DFT results

formula & space group & system & theory & result \\
\hline
HfVP$_2$ & Imm2 & - & GGA-PBEsol & average DOS within approximately ±0.2 eV of the Fermi level 0.881 states/eV per atom; average electron speed at the Fermi level 2.059 10⁵ m/s; largest on-site spin moment 0.000 μB \\
molybdenum(III) sulfide (Mo$_2$S$_3$) & P2$_1$/m & -2.4% biaxial strain in the (100) plane & GGA-PBE & average DOS within approximately ±0.2 eV of the Fermi level 0.426 states/eV per atom; strain energy per atom 14.27 meV/atom; average in-plane normal stress (+ tensile, − compressive) -5.780 GPa \\